Simulation summary

formula; symmetry; system; functional; volume [Å³/atom]
YIn4N5; I4/m; +0.75% biaxial strain in the (001) plane; r²SCAN; 13.2